DFT results

ZnCdMg2O4 (P3m1) by r2SCAN -> volume per atom 12.9 Å³/atom